a shorted ferroelectric capacitor with P4mm BaTiO3(001) meeting the terminal Ir plane of IrAl(001) at both interfaces (tFE = 17 cation layers, BaO-terminated, IrAl (CsCl type) strained to the FE lattice, sharp interfaces, single domain) was studied in RPBE on r²SCAN+rVV10 geometries (remark: the same calculation in HSE06 missed its lab check; the electrode is strained by up to 6.2%; carriers spilled into the film in r2SCAN+rVV10, so barriers and fields reflect a pinned band edge, not the interface), where its φBn at the interface where P points from the electrode into the film equals -0.31 eV, its n-type SBH (polarization into the interface) equals 0.57 eV, its hole injection barrier at the electrode from which the polarization points away equals 2.24 eV and its depth of the valence-band maximum below the electrode Fermi level (P toward the interface) equals 1.35 eV.
The reaction Si-H + NH3 → Si-NH2 + H2 of one molecule with one Si-H bond in amorphous SiC:H dielectric whose H atomic fraction is 42% (represented by Si40C44H60) (cleavage of one 1.5 Å bond chosen for a low-lying product, between an attacked Si bonded to 1 H and 3 C and a leaving H bonded to 1 Si) was studied in r²SCAN on r²SCAN+rVV10 geometries (remark: not checked against measurements; the glass is a bond-switching model; other bonds change too), where its ΔE(free molecule + empty glass → pre-reaction complex) equals 0.85 eV.
Within r²SCAN+rVV10, the reaction OH* + aniline → NHPh* + H2O on β-Si3N4(0001) slab carrying 6.0 OH and 6.0 NH surface groups per nm² (in-plane cell area 1.50 nm²) (remark: the slab has a lower form) is found to have a H–O separation at the saddle point for the bond that forms of 1.53 Å, a Si–N separation at the saddle point for the bond that forms of 2.00 Å, a dTS(N–H) of the bond cleaved in the reaction of 1.06 Å, a dTS(Si–O) of the bond cleaved in the reaction of 2.49 Å, a lower bound for the imaginary normal-mode frequency of the first-order saddle point of 246 cm⁻¹ and a ΔZPE‡ relative to the separated reactants of -0.01 eV.
Within DD-r²SCAN, an interstitial H atom complexed with the O vacancy in m-hafnium oxide (lowest-energy configuration for each charge state) (remark: not checked against measurements) is found to have a (-/2-) defect level above the top of the valence band of 5.95 eV, a dε(-1/-2)/dP, referenced to the VBM of 17 meV/GPa and a ∂(E_CBM − ε(-1/-2))/∂P of -9 meV/GPa.
Within r²SCAN+rVV10, tetrahydrofuran adsorbed on α-cristobalite SiO2(101) with 4.9 single silanols per nm² (adsorbed as the whole molecule, 0.61 per square nanometre) (remark: this method missed its lab check) is found to have an electronic adsorption energy ΔE_ads, exothermic negative of -0.82 eV.
Within r²SCAN, a Zn atom (bonded to 4 O; 3.98 Å from the defect) at an O vacancy holding one H (charge +1; as H on metal; the missing O was bonded to 2 Ga and 1 Zn; nearest metals Ga at 1.7 Å, Zn at 1.8 Å, Ga at 3.0 Å, Zn at 3.5 Å and Zn at 3.5 Å) in amorphous gallium-zinc oxide (1:5 Ga:Zn) (remark: not checked against measurements; a learned potential made the glass; includes a lasting rearrangement of the glass; without the cell's charged background, about 0.2 eV higher per unit of positive charge; with the core hole its sign may differ) is found to have an initial-state Zn 1s core-level binding energy shift relative to the Zn average in the defect-free film of -0.57 eV and a defect-induced initial-state shift in the Zn 1s binding energy of the same atom of -0.34 eV.
The initial uptake of bis(ethylcyclopentadienyl)ruthenium after the inhibitor methanethiol (100 Pa; a layer with a one-molecule gap in each cell wherever it stays) on bare Cu(111) against SiOCH (modelled by methylated amorphous SiO2 with 2.8 Si-CH3 and 1.4 OH per nm²) (P_prec = 10 Pa) was studied in transition-state theory on optB88-vdW//r²SCAN+rVV10 (no better than guessing on published processes) (remark: r2SCAN+rVV10 missed its lab check on sticking probabilities; first steps on ideal surfaces, not a film's selectivity; one patch of a glass that a learned potential made; the limits are for a further step that takes 1 s or no time; the slab may have a lower form; this approach missed its lab check on selectivity), where its log10 uptake-rate ratio, Cu(111) over SiOCH, at 150 °C (lower bound) equals -2.1 and its orders of magnitude by which uptake on Cu(111) is faster than on SiOCH at 150 °C, upper limit equals 1.6.
The O atom (of those within 4 Å) whose 1s level changes most at an O vacancy (charge +2) in In2O3 with an amorphous structure was studied in r²SCAN with half a core hole (remark: such values missed their lab check; a learned potential made the glass; some sites aren't minima in HSE06; some sites include a lasting rearrangement of the glass), where its O K-edge onset (σ = 0.25 Mb, 1 eV broadening, calibrated to expt. ZnO peak, avg. of 16 sites) equals 531.06 eV, its 16-site minimum of the O K-shell photoabsorption threshold Eth (0.25 Mb crossing, 1 eV smearing, calibrated to the experimental ZnO peak position) equals 530.34 eV, its maximum O K-edge absorption onset over 16 sites (cross-section threshold 0.25 Mb, 1 eV broadening, calibrated to the measured ZnO peak) equals 531.99 eV, its 1σ(E_onset) for O K-edge absorption over 16 sites equals 0.42 eV, its O K-edge onset for O bonded to 3 In (σ = 0.25 Mb, 1 eV broadening, calibrated to expt. ZnO peak, avg. of 9 sites) equals 530.93 eV and its O K-edge onset for O bonded to 4 In (σ = 0.25 Mb, 1 eV broadening, calibrated to expt. ZnO peak, avg. of 7 sites) equals 531.23 eV.
Within r²SCAN, an Y atom occupying a Ga lattice site in gallium nitride (GaN) (charge-neutral) is found to have an on-site force constant of Y along the softest direction of 17.9 eV/Å², an on-site IFC of Y (intermediate axis) of 21.4 eV/Å² and a largest eigenvalue of the on-site force-constant matrix of Y of 21.4 eV/Å².
cyclopentadienyl adsorbates on iridium (211) (slab cell with a surface area of 1.82 nm²) was studied in rev-vdW-DF2, where its φ (coverage 3.8 nm⁻²) equals 3.99 eV and its Δq_Bader per adsorbate (mean, negative for electron gain) at 3.8 nm⁻² equals -0.28 e.
An O atom (neighbours Ga at 1.92 Å (which has 4 O), In at 2.16 Å (5 O), In at 2.26 Å (5 O), In at 2.49 Å (5 O); 2.73 Å from the defect) at an O vacancy holding one H (charge +1; as H on metal; the missing O was bonded to 2 In, 1 Ga and 1 Zn; nearest metals Ga at 2.0 Å, In at 2.0 Å, In at 2.5 Å, Zn at 2.8 Å and Zn at 3.5 Å) in amorphous InGaZnO4 of low density (4.75 g/cm³) was studied in r²SCAN (remark: such values missed their lab check; a learned potential made the glass), where its ¹⁷O quadrupolar coupling constant C_Q equals 2.60 MHz and its asymmetry ηQ of the quadrupole coupling tensor equals 0.70.
Within PBEsol + transition-state theory with r²SCAN vibrations, Ru2Si (space group Pnma) (stoichiometric compound) (remark: the same calculation in r2SCAN missed its lab check on diffusion in compounds; a lower path may exist) is found to have an Arrhenius activation energy of the b-axis net-transport diffusion coefficient (not the tracer one) of Ru at 300 °C of 3.26 eV, a log10 D_Ru (cm²/s) at 100 °C, ∥ b, net transport, not tracer of -44.8, a log10 D_Ru (cm²/s) at 300 °C, ∥ b, net transport, not tracer of -29.4 and a log10 D_Ru (cm²/s) at 400 °C, ∥ b, net transport, not tracer of -25.2.
Within r²SCAN ΔSCF on r²SCAN+rVV10 geometries, a C atom (in C2H6AlO; bonded to 2 H, C and Al) of the adsorbed product of the step O-AlEt2* + H2O → O-AlEt(OH)* + C2H6 (earlier: AlEt3 monomer binds at O-H and loses Et as C2H6) on hydroxylated alpha-phase Al2O3 (0001) with 15.3 × 10¹⁴ bridging OH groups per cm² (at a coverage of 0.73/nm²) (remark: its lab check passed, but had no case like this; the product may have lower forms) is found to have a C 1s binding energy (referenced to the vacuum level of the adsorbate-free surface, calibrated to one measured line) of 287.86 eV.
Butanal adsorbed on amorphous WO3 with an OH density of 4.1 nm⁻², as a model of native W oxide (in-plane cell area 1.46 nm²) was studied in r²SCAN+rVV10 (remark: one patch of a glass that a learned potential made), where its shortest O–H distance between the molecule and the surface (O in the molecule, H in the surface) equals 1.73 Å and its adsorbate net charge from Bader analysis equals 0.08 e.
TaH(CH3)3Cl_ads → Ta(CH3)3Cl_ads + H_ads on aluminum-terminated Al3Ta(110) was studied in rev-vdW-DF2 (remark: this method missed its lab check), where its ETS − EIS, with the adsorbed reactant as initial state equals 0.57 eV.
Within PBEsol on r²SCAN+rVV10 geometries, rutile-type TiO2 ((100) film at +1% biaxial strain, space group C2/m, the ideal rutile cell's axes) (remark: this method missed its lab check; its symmetry isn't settled) is found to have an ion-clamped dielectric constant in the a direction of 7.38, a high-frequency relative permittivity ε∞ in the b direction of 7.55 and a high-frequency dielectric constant along c of 8.89.
Within r²SCAN+rVV10 with PBEsol's Born charges and ε∞, rutile TiO2 with 1 Al for Ti and 1 F for O in 8 formula units (lowest arrangement found, (110) film clamped to the lattice of RuO2, space group Cm, the ideal rutile cell's axes a ≤ b, single domain at 0 K and fixed strain) (remark: this method missed its lab check; the cell is polar, so this may be a frozen ferroelectric's response; undoped rutile TiO2 comes out much too soft) is found to have a lowest principal static k-value of 72.1, a middle eigenvalue of the static dielectric tensor of 93.3 and a largest principal zero-frequency dielectric constant of 186.
Within r²SCAN+rVV10, a free-standing (211) slab of antipolar orthorhombic (Pbca) ZrO2 with 2 cation layers (bare slab, Miller indices for a 10.1 × 5.3 × 5.1 Å cell) (remark: not checked against measurements; it may have no barrier to the lower form; only metastable) is found to have a surface excess stress parallel to the cell edge of length 7.32 Å (positive values indicate tension) of 3.71 N/m, a surface stress component perpendicular to the 7.32 Å axis (positive in tension) of 3.52 N/m and a magnitude of the surface shear stress along the 7.32 Å cell edge of 0.20 N/m.
the gas-phase ion-pair formation e⁻ + CrO2HEt → Cr(O)HEt⁺ (rearranged) + O⁻ + e⁻ was studied in CCSD(T)//ωB97X-D3(BJ) (remark: not checked against measurements; some of this molecule's thresholds have a large triples correction), where its thermochemical threshold at 0 K equals 11.13 eV.
Within ωB97M-V//r²SCAN+rVV10, CHF3 adsorption on OH- and H-covered Si(100)-2×1, one OH and one H per dimer, all OH on the same side of the row (adsorbed as the whole molecule, 0.85 per square nanometre) (remark: not checked against measurements) is found to have an electronic adsorption energy ΔE_ads, exothermic negative of -0.33 eV.
a substrate-free Hf0.5Zr0.5O2 film with a thickness of 6 cation layers, cut parallel to the (100) plane of the polar Pca21 crystal (each surface takes up 2 O as peroxide per 26 Å² cell, polar direction c, Hf and Zr ordered in alternate layers) was studied in r²SCAN+rVV10 (remark: not checked against measurements), where its mean cation–O bond length for 3-coordinate O on the negatively polarized surface equals 2.08 Å, its average Bader charge of 3-fold cation-coordinated oxygen at the negatively polarized surface equals -1.30 e, its mean cation–O bond length for 4-coordinate O on the negatively polarized surface equals 2.22 Å, its average Bader charge of 4-fold cation-coordinated oxygen at the negatively polarized surface equals -1.36 e, its mean bond length of peroxide O bound to 1 cation (at the polarization's negative face) equals 2.02 Å and its mean Bader charge of peroxide O bound to 1 cation (at the polarization's negative face) equals -0.48 e.
Within r²SCAN + defect scattering theory, In on Co's site in CoSi (space group P213) (remark: not checked against measurements; only the initial slope, as a whole at.% may add far less; may not be converged with the cell's size) is found to have a residual resistivity increase per at.% of defects, dilute limit of 1580 μΩ cm per at.%.
Within rev-vdW-DF2, SiHN(CH3)2* → N(CH3)2* + SiH* on TiSi(210) (Si-term., b < c < a) is found to have a stretched N-Si bond length in the TS geometry (bond breaking) of 2.92 Å, a ν_imag of the transition state (magnitude, slab frozen) of 102 cm⁻¹, a net adsorbate charge at the transition state from Bader analysis of -0.70 e and a ZPE correction to the forward barrier of -0.07 eV.
gaseous Ta(NMe2)2⁺ (singlet, cation of: bis(dimethylamido)tantalum) was studied in ωB97M-V//ωB97X-D3(BJ) (remark: a ground state's spin is unsure; spin-contaminated), where its ΔE_elec(triplet − singlet) equals 0.10 eV.
Within rev-vdW-DF2//r²SCAN+rVV10, the reaction Mg* + 2 Cl* + iPrOH(g) → Mg vacancy + MgCl(OiPr)(g) + HCl(g) at a top Mg atom (originally bonded to 5 Cl) on MgCl2 (10-14) surface (1.56 nm² slab cell) (remark: r2SCAN+rVV10 missed its lab check on which materials etch) is found to have a net reaction energy per atom removed of 3.84 eV.
An O atom (bonded to 4 In; 3.01 Å from the defect) at an O vacancy holding one H (charge -1; as H on metal; the missing O was bonded to 3 In and 1 Zn; nearest metals In at 1.7 Å, In at 2.3 Å, In at 2.5 Å, In at 2.5 Å and Zn at 3.5 Å) in amorphous indium-zinc oxide (1:1 In:Zn) was studied in r²SCAN (remark: not checked against measurements; a learned potential made the glass; it may ionize in a larger cell; metals trap two of the electrons, and in HSE06 such forms are almost never as stable as charge +1; without the cell's charged background, about 0.2 eV higher per unit of positive charge; with the core hole its sign may differ), where its initial-state O 1s core-level binding energy shift relative to the O average in the defect-free film equals 0.29 eV and its defect-induced initial-state shift in the O 1s binding energy of the same atom equals -0.05 eV.
Within r²SCAN+rVV10//PBE0-D3(BJ), the gas-phase reaction Al(CH2CHCH2)Cl2 → Al(CH2CHCH)Cl + HCl (remark: the same calculation in ωB97M-V missed its lab check on main-group barriers; the saddle lies below the separated products) is found to have an enthalpy of activation at 298 K for a single step of 218.8 kJ/mol.
Within HSE06 + one-dimensional multiphonon theory, the As vacancy in gallium arsenide (GaAs) (spin magnetic moments of 1 and 0 μB in charge states 0 and -1, respectively) (remark: one charge is never the lowest (negative U); one vibration describes it poorly; from an extrapolated curve; other routes probably dominate; near or past the s-wave limit, so it only shows fast capture; such values missed their lab check badly, and real capture can be far faster) is found to have a direct multiphonon hole capture cross-section at 300 K, charge state -1 of 1.4e-15 cm², a direct multiphonon hole capture cross-section at 150 K, charge state -1 of 4e-16 cm², a direct multiphonon hole capture cross-section at 450 K, charge state -1 of 3e-15 cm², a direct multiphonon hole capture coefficient at 300 K for the defect in charge state -1 of 2.1e-08 cm³/s and an Ea(σp) near 300 K, q = -1 before capture of 0.05 eV.
Within r²SCAN on PBEsol geometries, randomly located nitrogen interstitial defects (N_i) in rhodium aluminide (RhAl) (space group Pm-3m) (c = 2.8/100 per lattice site) is found to have a DOS at EF of 0.28 states/(eV atom).
the reaction Al(CH3)3* + CuCl* → Al(CH3)3Cl* + Cu* on Cu(111) was studied in harmonic transition-state theory on RPBE//rev-vdW-DF2 (remark: the path may rise further; a lower minimum lies just before the saddle; only an estimate, as no saddle converged), where its log10 of the forward rate coefficient in s⁻¹ per surface site at 200 °C, for unit coverages of the reactants equals 12.6, its log10 of the forward rate coefficient in s⁻¹ per surface site at 300 °C, for unit coverages of the reactants equals 12.7 and its log10 of the forward rate coefficient in s⁻¹ per surface site at 400 °C, for unit coverages of the reactants equals 12.8.
Pt_6/ML-MoS2 (ML = monolayer) (unreacted adsorbed state) was studied in PBEsol (remark: the same calculation in r2SCAN+rVV10 missed its lab check), where its energy of the heaped or upright form less the flat-lying form equals -1.03 eV.
Within r²SCAN+rVV10//rev-vdW-DF2, SiHBr2 adsorbed on Mo(111) (remark: the same calculation in rev-vdW-DF2 missed its lab check; some starts fell apart, so it may be short-lived) is found to have a formation energy relative to HBr(g), SiH4(g) and H2(g) of -4.45 eV.